Calculated properties

[r²SCAN+D3(BJ)] ordered In₀.₆₂₅Ga₀.₃₇₅Se (P3m1, No. 156): volume = 27.6 Å³/atom